Calculated properties

* the aqueous oxidation of the Ge-S bond of GeH2(OH)-SGeH3 (a cluster model of GeS2) by H2O2, 3 further explicit waters, etchant at 1 mol/L, multistep oxidation: B3LYP-D4/C-PCM (remark: this method missed its lab check; leaves out a competing branch in which the oxidant splits; B3LYP-D4 and ωB97M-V disagree, so the saddle may be misplaced) Gibbs free energy increase at 25 °C between the two points that define the ωB97M-V barrier 112.1 kJ/mol
* aqueous cleavage of the Si-Sb bond of SiH2(OH)-SbH2 (a cluster model of antimony-doped silicon) by water, extra explicit H2O: 3, medium: pure water, mechanism: direct with no adduct: B3LYP-D4/C-PCM (remark: this method missed its lab check) Gibbs free energy increase at 25 °C between the two points that define the ωB97M-V barrier 71.8 kJ/mol
* aqueous-phase reaction of OH⁻ with Si(SiH$_3$)(OH)$_2$-SiH$_3$ (Si cluster model) that breaks the Si-Si bond, 3 additional explicit water molecules, 1 M etchant, associative mechanism: B3LYP-D4/C-PCM (remark: this method missed its lab check) Gibbs free energy increase at 25 °C between the two points that define the ωB97M-V barrier 57.9 kJ/mol
* reaction in water of the OH⁻ anion with the silicon nitride model compound Si(NH$_2$)$_2$(OH)-N(SiH$_3$)$_2$ to break the Si–N bond, 3 additional explicit water molecules, 1 M etchant, associative mechanism: B3LYP-D4/C-PCM (remark: this method missed its lab check; ωB97M-V's Si-N barriers are far below those from measured etch rates) Gibbs free energy increase at 25 °C between the two points that define the ωB97M-V barrier 71.3 kJ/mol
* the aqueous oxidation of the Si-Si bond of SiH(GeH3)2-SiH3 (a cluster model of SiGe) by HO2⁻, 3 further explicit waters, etchant at 1 mol/L, multistep oxidation: B3LYP-D4/C-PCM (remark: this method missed its lab check) Gibbs free energy increase at 25 °C between the two points that define the ωB97M-V barrier 61.3 kJ/mol
* the aqueous cleavage of the Si-O bond of Si(CH3)3-OSiH3 (a cluster model of a low-k organosilicate) by H2F3⁻, 3 further explicit waters, etchant at 1 mol/L, direct path with no adduct: B3LYP-D4/C-PCM (remark: this method missed its lab check) Gibbs free energy increase at 25 °C between the two points that define the ωB97M-V barrier 100.0 kJ/mol
* aqueous oxidation of the Ge-Ge bond of Ge(GeH3)(SiH3)(OH)-GeH3 (a cluster model of SiGe) by HO2⁻, 3 additional explicit water molecules, 1 M etchant, single-step oxidation: B3LYP-D4/C-PCM (remark: this method missed its lab check; ωB97M-V's barriers for Ge and SiGe are far above those from measured etch rates) Gibbs free energy increase at 25 °C between the two points that define the ωB97M-V barrier 72.5 kJ/mol
* the aqueous cleavage of the Si-O bond of Si(CH3)(OH)2-OH (a cluster model of a low-k organosilicate) by HF2⁻, 3 further explicit waters, etchant at 1 mol/L, associative path: B3LYP-D4/C-PCM (remark: this method missed its lab check) Gibbs free energy increase at 25 °C between the two points that define the ωB97M-V barrier 71.2 kJ/mol
* the aqueous cleavage of the B-O bond of [B(OH)F2-OSiH3]⁻ (a cluster model of borosilicate glass) by HF with H3O⁺, 3 further explicit waters, etchant at 1 mol/L, its parts already together, dissociative path: B3LYP-D4/C-PCM (remark: this method missed its lab check) Gibbs free energy increase at 25 °C between the two points that define the ωB97M-V barrier 46.7 kJ/mol
* cleavage of the Ge–O bond by HF in water for the GeF$_3$-OSiH$_3$ cluster model of oxidized SiGe, 3 additional explicit water molecules, 1 M etchant, associative mechanism: B3LYP-D4/C-PCM (remark: this method missed its lab check) Gibbs free energy increase at 25 °C between the two points that define the ωB97M-V barrier 40.7 kJ/mol
* the aqueous cleavage of the Ga-N bond of Ga(OH)2(H2O)-NHGa(OH)2(H2O) (a cluster model of GaN) by water (helped by NH3), 3 further explicit waters, etchant at 1 mol/L, hydrolysis: B3LYP-D4/C-PCM (remark: this method missed its lab check; the metal has fewer neighbors than in many solids, so may react far more easily than its film; the metal may hold too few waters; ωB97M-V's barriers on metals are below measured ones; forms with a further bridge, which can be much lower, were left out) Gibbs free energy increase at 25 °C between the two points that define the ωB97M-V barrier 73.0 kJ/mol
* wet-etch step in which HCl in water breaks the In-N bond of the InN cluster model In(OH)$_2$(H$_2$O)-NHIn(OH)$_2$(H$_2$O), 3 additional explicit water molecules, 1 M preassociated etchant, incoming ligand binds to the metal first: B3LYP-D4/C-PCM (remark: this method missed its lab check; the metal has fewer neighbors than in many solids, so may react far more easily than its film; the metal may hold too few waters; ωB97M-V's barriers on metals are below measured ones; forms with a further bridge, which can be much lower, were left out) Gibbs free energy increase at 25 °C between the two points that define the ωB97M-V barrier 53.7 kJ/mol
* attack of aqueous OH⁻ on SiGe beneath its native oxide (modeled by the Si(OSiH$_3$)$_2$(GeH$_3$)-GeH$_3$ cluster) with rupture of the Si–Ge bond, 3 additional explicit water molecules, 1 M etchant, associative mechanism: B3LYP-D4/C-PCM (remark: this method missed its lab check; ωB97M-V's barriers for Ge and SiGe are far above those from measured etch rates) Gibbs free energy increase at 25 °C between the two points that define the ωB97M-V barrier 47.5 kJ/mol
* reaction of the Cl⁻ anion with Zr(OH)$_3$–OZr(OH)$_3$ (model compound for ZrO$_2$) that cleaves the Zr–O linkage in water, microsolvated by 3 extra waters, 1 mol/L etchant, metal binds the entering ligand first: B3LYP-D4/C-PCM (remark: this method missed its lab check; the metal has fewer neighbors than in many solids, so may react far more easily than its film; the metal may hold too few waters; ωB97M-V's barriers on metals are below measured ones; forms with a further bridge, which can be much lower, were left out) Gibbs free energy increase at 25 °C between the two points that define the ωB97M-V barrier 49.8 kJ/mol
* the aqueous cleavage of the Si-Sn bond of Si(OH)3-SnH3 (a cluster model of SiGeSn) by water, 3 further explicit waters, in pure water, associative path: B3LYP-D4/C-PCM (remark: this method missed its lab check) Gibbs free energy increase at 25 °C between the two points that define the ωB97M-V barrier 67.7 kJ/mol
* Si–O bond cleavage in Si(OH)$_2$F-OSiH$_3$ (SiO$_2$ cluster model) by two HF molecules in aqueous solution, 3 additional explicit water molecules, 1 M preassociated etchant, associative pathway: B3LYP-D4/C-PCM (remark: this method missed its lab check) Gibbs free energy increase at 25 °C between the two points that define the ωB97M-V barrier 54.2 kJ/mol
* aqueous cleavage of the Hf-O bond of Hf(OH)3-OZr(OH)3 (a cluster model of doped or mixed HfO2) by water, 3 extra explicit H2O, pure water, hydrolysis reaction: B3LYP-D4/C-PCM (remark: this method missed its lab check; the metal has fewer neighbors than in many solids, so may react far more easily than its film; the metal may hold too few waters; ωB97M-V's barriers on metals are below measured ones; forms with a further bridge, which can be much lower, were left out) Gibbs free energy increase at 25 °C between the two points that define the ωB97M-V barrier 48.0 kJ/mol
* HF-induced Nb–N bond rupture in the oxidized niobium nitride surface model NbO(OH)2-NHNbO(OH)2 under aqueous conditions, 3 additional explicit water molecules, 1 M etchant, pathway in which the metal first binds the incoming group: B3LYP-D4/C-PCM (remark: this method missed its lab check; the metal has fewer neighbors than in many solids, so may react far more easily than its film; the metal may hold too few waters; ωB97M-V's barriers on metals are below measured ones; forms with a further bridge, which can be much lower, were left out) Gibbs free energy increase at 25 °C between the two points that define the ωB97M-V barrier 33.7 kJ/mol
* Ge-Ge scission by H$_2$F$_3$⁻(aq) (Ge model cluster: Ge(GeH$_3$)(OH)$_2$-GeH$_3$), 3 additional explicit water molecules, 1 M etchant, associative mechanism: B3LYP-D4/C-PCM (remark: this method missed its lab check; ωB97M-V's barriers for Ge and SiGe are far above those from measured etch rates) Gibbs free energy increase at 25 °C between the two points that define the ωB97M-V barrier 124.3 kJ/mol
* rupture of the Nb–N bond of NbO(OH)2-NHNbO(OH)2 (a molecular model of the oxidised surface of niobium nitride) by the HF2⁻ anion in water, 3 additional explicit water molecules, 1 M etchant, pathway in which the metal first binds the incoming group: B3LYP-D4/C-PCM (remark: this method missed its lab check; the metal has fewer neighbors than in many solids, so may react far more easily than its film; the metal may hold too few waters; ωB97M-V's barriers on metals are below measured ones; forms with a further bridge, which can be much lower, were left out) Gibbs free energy increase at 25 °C between the two points that define the ωB97M-V barrier 21.3 kJ/mol
* aqueous cleavage of the Si-N bond of Si(NHSiH3)2(OH)-NHSiH3 (a cluster model of silicon nitride) by water (helped by NH4⁺), 3 additional explicit water molecules, 1 M etchant, associative mechanism: B3LYP-D4/C-PCM (remark: this method missed its lab check; ωB97M-V's Si-N barriers are far below those from measured etch rates) Gibbs free energy increase at 25 °C between the two points that define the ωB97M-V barrier 94.7 kJ/mol
* the aqueous cleavage of the Si-O bond of Si(OH)3-OGe(OH)3 (a cluster model of SiGe's oxide) by HF, 3 further explicit waters, etchant at 1 mol/L, associative path: B3LYP-D4/C-PCM (remark: this method missed its lab check) Gibbs free energy increase at 25 °C between the two points that define the ωB97M-V barrier 45.0 kJ/mol
* aqueous cleavage of the Si-O bond of Si(OH)2-O in the ring Si(OH)2O(SiH2O) (a cluster model of strained SiO2) by acid hydrolysis with H3O⁺, 3 additional explicit water molecules, 1 M etchant, associative mechanism: B3LYP-D4/C-PCM (remark: this method missed its lab check; probably too high, as the hydronium must stay beside the bond) Gibbs free energy increase at 25 °C between the two points that define the ωB97M-V barrier 45.4 kJ/mol
* GeH$_2$(OH)-GeH$_3$ + H$_2$O$_2$ reaction in water (Ge–Ge bond oxidation, Ge cluster model), 3 additional explicit water molecules, 1 M etchant, stepwise oxidation: B3LYP-D4/C-PCM (remark: this method missed its lab check; ωB97M-V's barriers for Ge and SiGe are far above those from measured etch rates) Gibbs free energy increase at 25 °C between the two points that define the ωB97M-V barrier 136.3 kJ/mol